Calculated properties

Crystal; Symmetry; Case; Functional; Surface formation energy [J/m^2]
Sn1 Y1 Zn1; P6₃/mmc; (0001) facet; r2SCAN; 1.26
Al2VO5; Cmcm; (100) surface; r2SCAN; 1.25